Calculated properties

| crystal | space group | case | method | computed smallest direct gap [eV] |
|---|---|---|---|---|
| C₆H₁₂Se₂ | #2 | - | HSE06+D3 | 2.920 |
| KLiTlAs | #160 | keeping the KLiTlSb lattice | HSE06 | 1.330 |